PBEsol gives Ga7AsSb6 (I-4m2) a volume of 28 Å³/atom.
TM predicts that CaOsFeP2 (I-4m2) has a density of states within about 0.2 eV of the Fermi level of 0.415 states/eV per atom.